DFT results

With r2SCAN, we obtain for AlMnV [P4/nmm, #129] a formation energy per atom of -0.22 eV atom⁻¹.